Calculated properties

* SnPo(110) surface (space group F-43m, No. 216), slab thickness = 5.1 Å: DFT (r2SCAN) ⟨dNN⟩ 2.994 Å, geometric slab thickness excluding atomic radii 2.722 Å, minimum atomic pair distance r_min 2.994 Å
* Pd6Cu5Ge, (010) film, about 13 Å thick (on the ordered crystal's own axes), with Ag for the outermost Cu: DFT (PBEsol) ⟨dNN⟩ 2.545 Å, thickness d from the bottommost to the topmost atom 11.84 Å, distance from a substituted site to the nearest host atom in the film 2.673 Å